LiNi4Hf [F-43m] by DFT (PBEsol) → lowest optical-branch frequency at the BZ center (negative for an imaginary mode) 121.1 1/cm
Mn2Mg2S3Te [R3m] by MACE-MPA-0+D3(BJ) (machine-learned potential) → lowest optical-branch frequency at the BZ center (negative for an imaginary mode) 25.85 1/cm
Cu7Ni2 [Immm] by DFT (PBEsol) → lowest optical-branch frequency at the BZ center (negative for an imaginary mode) 58.12 1/cm
Cd3Mg3Se4Te2 [P3m1] by DFT (PBEsol) → lowest optical-branch frequency at the BZ center (negative for an imaginary mode) 19.84 1/cm
TiCaCl6 [R-3] by DFT-LDA → lowest optical-branch frequency at the BZ center (negative for an imaginary mode) 82.72 1/cm
RuMoNb6 [Pmmm] by MACE-MPA-0 (machine-learned potential) → lowest optical-branch frequency at the BZ center (negative for an imaginary mode) 127.8 1/cm
CuCoW [I4mm] by PET-OMat-S (machine-learned potential) → lowest optical-branch frequency at the BZ center (negative for an imaginary mode) 170.3 1/cm
Ba5B3O9F [Cm] by SevenNet-l3i5+D3(BJ) (machine-learned potential) → lowest optical-branch frequency at the BZ center (negative for an imaginary mode) 34.02 1/cm
GaNbTiC [Pm] by PET-MAD-S 1.6 (machine-learned potential) → lowest optical-branch frequency at the BZ center (negative for an imaginary mode) 77.64 1/cm
La4AsSe7 [P-4m2] by SevenNet-0 (machine-learned potential) → lowest optical-branch frequency at the BZ center (negative for an imaginary mode) -53.13 1/cm
InCu2SeS2 [Cc] by PET-OMAD-S (machine-learned potential) → lowest optical-branch frequency at the BZ center (negative for an imaginary mode) 50.71 1/cm
CaLaAu2Pb2 [P-3m1] by MACE-MPA-0 (machine-learned potential) → lowest optical-branch frequency at the BZ center (negative for an imaginary mode) -43.72 1/cm
KU2Te6 [Immm] by MACE-MPA-0 (machine-learned potential) → lowest optical-branch frequency at the BZ center (negative for an imaginary mode) 28.12 1/cm
PdNi2Al [P4/mmm] by PET-OMat-S (machine-learned potential) → lowest optical-branch frequency at the BZ center (negative for an imaginary mode) 145.3 1/cm
PtRhLaSi2 [P4/nmm] by SevenNet-l3i5 (machine-learned potential) → lowest optical-branch frequency at the BZ center (negative for an imaginary mode) 66.01 1/cm
Sn2CoNiLa [P4/nmm] by PET-OMat-S (machine-learned potential) → lowest optical-branch frequency at the BZ center (negative for an imaginary mode) 31.15 1/cm
Al4PtCo3 [Pmmm] by HSE06 hybrid DFT → lowest optical-branch frequency at the BZ center (negative for an imaginary mode) 128.2 1/cm
ULi2Te3 [C2/m] by SevenNet-0 (machine-learned potential) → lowest optical-branch frequency at the BZ center (negative for an imaginary mode) 41.78 1/cm
MoTiCN [P4/mmm] by DFT (PBEsol) → lowest optical-branch frequency at the BZ center (negative for an imaginary mode) 188.6 1/cm
CdCu2SiSe4 [I-42m] by PET-MAD-S 1.6+D3(BJ) (machine-learned potential) → lowest optical-branch frequency at the BZ center (negative for an imaginary mode) 42.99 1/cm
Mn6Pt2Fe [C2/m] by MACE-MPA-0 (machine-learned potential) (remark: not the ground state) → lowest optical-branch frequency at the BZ center (negative for an imaginary mode) 83.26 1/cm
LuBiO4 [P21/c] by DFT (PBEsol) → lowest optical-branch frequency at the BZ center (negative for an imaginary mode) 53.48 1/cm
C4H12F4O2Se2Sn2 [P-1], at 2 GPa by r2SCAN+D3(BJ) → lowest optical-branch frequency at the BZ center (negative for an imaginary mode) 57.04 1/cm
Cu2Ni8Mn [C2/m] by PET-OMat-S (machine-learned potential) → lowest optical-branch frequency at the BZ center (negative for an imaginary mode) 140.4 1/cm